Simulation summary

[r2SCAN ΔSCF] amorphous In-Zn oxide (In:Zn = 1:2), Zn atom (neighbours O at 1.94, 1.96 and 2.03 Å; H at 1.66 Å; nearest metal Zn at 2.95 Å; 1.66 Å from the defect) at an O vacancy holding one H (charge +1; as H on metal; the missing O was bonded to 4 Zn; nearest metals Zn at 1.8 Å, Zn at 1.8 Å, Zn at 2.0 Å, Zn at 2.4 Å and Zn at 3.1 Å) (remark: not checked against measurements; a learned potential made the glass; without the cell's charged background, about 0.2 eV higher per unit of positive charge): Zn 2p core-level binding energy shift relative to the Zn average in the defect-free film = 0.30 eV
[r2SCAN ΔSCF on HSE06 geometries] model 2 of an amorphous SiO₂ film on amorphous InGaZnO₄, Zn atom (bonded to 3 O at 1.89 to 1.97 Å and 1 F at 2.14 Å; bonded to the added F; 4.2 Å into the amorphous InGaZnO4 from the interface) at an O vacancy with added F (charge +1; 3.5 Å into the amorphous InGaZnO4 from the interface) in a stack (remark: atoms' shifts narrowly missed their lab check; one small model of the interface): Zn 2p core-level shift relative to the same atom in the defect-free structure = 0.85 eV
[r2SCAN ΔSCF] a-Ga-Zn-O (cation ratio Ga:Zn = 1:5), Zn atom (with a share of the trapped electrons; neighbours O at 1.99, 2.01 and 2.09 Å; nearest metal Ga at 2.40 Å; 1.73 Å from the defect) at an O vacancy (charge 0; the missing O was bonded to 1 Ga and 3 Zn; nearest metals Ga at 1.4 Å, Zn at 1.7 Å, Zn at 2.0 Å, Zn at 2.3 Å and Zn at 3.4 Å) (remark: not checked against measurements; a learned potential made the glass): Zn 2p core-level binding energy shift relative to the Zn average in the defect-free film = 0.02 eV
[HSE06 ΔSCF on r2SCAN geometries] a-In–Ga–Zn–O with cation ratio In:Ga:Zn = 1:3:6, Zn atom (neighbours O at 1.85, 1.90 and 1.92 Å; nearest metal Zn at 3.07 Å; 2.31 Å from the defect) at an O vacancy (charge +2; the missing O was bonded to 1 Ga and 3 Zn; nearest metals Zn at 2.3 Å, Zn at 2.5 Å, Zn at 2.6 Å, Ga at 2.8 Å and Zn at 3.2 Å) (remark: not checked against measurements; a learned potential made the glass; includes a lasting rearrangement of the glass; without the cell's charged background, about 0.2 eV higher per unit of positive charge): Zn 2p core-level binding energy shift relative to the Zn average in the defect-free film = 0.97 eV